According to r2SCAN, YTlGeBr6 (P312) has a volume per atom of 36.2 A^3/atom.
At the rVV10 level, Nb3ReSe8 (Cm) shows a density of states within about 0.4 eV of the Fermi energy of 0.442 states/eV per atom, a spin polarisation of the electronic states near the Fermi level of -1.04 % and a largest single-site spin moment (m_max) of 0.295 Bohr magnetons.
According to r2SCAN, Hf4NbMoN6 (Amm2) has a volume per atom of 11.2 A^3/atom.
According to PBEsol+SOC, corundum-type V2O3 (R-3c) has a net magnetic moment μ of 0.48 μB per atom.
At the PBEsol level, Ga1 In1 Sb2 (C222) shows a density of states within about 0.4 eV of the Fermi energy of 0.421 states/eV per atom.
According to PET-OMAD-S (machine-learned potential), Ga4 Pd1 Sc5 (P4/mmm) has a bulk modulus B_0 of 87 GPa.
According to vdW-DF2, a sheet of Hf5Se6Te4 (Cm) (1 layer) (remark: doubtful: it includes the strain energy of another functional's geometry) has an enthalpy of formation of -1.01 eV atom⁻¹.
At the LDA level, As3 Ga5 Se3 (Pmm2) shows a volume per atom of 23.2 A^3/atom.
At the r2SCAN level, the (100) surface of Mg1 Nd2 Ni2 (P4/mbm) (3.7 Å film) shows a specific surface energy of 0.98 J m-2.
At the PBEsol level, Bi1 Ga3 (P6_3/mmc) shows a volume per atom of 21.8 A^3/atom.
According to LDA, a Mo_Ta center (site 3 of 3) in O6 Ta3 W1 (R3) (1 in 12) (remark: doubtful: it includes the strain energy of another functional's geometry) has a substitutional energy of 0.48 eV.
According to PET-OMat-S (machine-learned potential), the (100) surface of Co1 Yb3 (Pnma) (3.6 Å film) has a specific surface energy of 1.18 J m-2.
At the HSE06 level, Y4Zr3O12 (R-3) shows a calculated E_g of 5.69 eV.
According to PBEsol, Cu1 F6 K1 Na1 Rb1 (F-43m) has a VRH shear modulus G of 26.74 GPa, a Young's modulus E in the Hill approximation of 67.38 GPa, a highest zone-center phonon frequency of the computed cell of 494.9 cm⁻¹, a largest single-site spin moment (m_max) of 1.094 Bohr magnetons, an excess enthalpy over a mechanical mixture of Fm-3m K2NaCuF6 and Fm-3m Rb2NaCuF6 of 1.550 meV atom⁻¹ and an isotropic Poisson ratio (VRH) of 0.260.
At the r2SCAN+rVV10 level, a Pd_Zn center in Ba2 O3 Zn1 (C2/c) (1 in 4) shows a substitutional energy of 3.20 eV.
At the r2SCAN level, the (001) surface of Ni8 Sb1 (I4/mmm) (7.2 Å film) shows a specific surface energy of 2.04 J m-2.
At the r2SCAN level, the (100) surface of LaPdZnGe2 (I-4m2) (4.2 Å film) shows an average nearest-neighbor distance ⟨d_NN⟩ of 2.596 Å, a vertical distance between the film's topmost and bottommost nuclei of 2.441 Å and a shortest interatomic contact of 2.467 Å.
At the r2SCAN+D3(BJ) level, In6 S3 Se2 Te1 (Cm) shows a calculated E_g of 0.97 eV.
At the DSH level, Cs5H4Br (C2/m) shows a calculated largest spacing between adjacent energy levels near the Fermi level of 5.612 eV and a calculated E_gap (HOMO-LUMO) of 5.612 eV.
At the vdW-DF2 level, Be2 Cd1 Hg1 Te4 (I-42m) shows a volume per atom of 31.4 A^3/atom.
According to LC-ωPBE, an I_Se center (3-fold site) in Na2 Se4 Ta1 V1 (P-6m2) (1 in 16) has a largest single-site spin moment (m_max) of 2.366 Bohr magnetons.
According to r2SCAN+SOC, B substituting for N in RuN2 (Pnnm) (1 in 16) has a density of states within about 0.4 eV of the Fermi energy of 0.414 states/eV per atom.
According to r2SCAN, the (010) surface of Bi1 Sb1 Sn2 Te5 (Cm) (12.4 Å film) has an average nearest-neighbor distance ⟨d_NN⟩ of 2.915 Å, a vertical distance between the film's topmost and bottommost nuclei of 10.18 Å and a shortest interatomic contact of 2.774 Å.
According to PET-OMAD-S (machine-learned potential), Cu1 Ga1 Sn1 (R-3m) has a minimum optical phonon frequency ω_min at the Γ point (imaginary modes negative) of 52.69 cm⁻¹.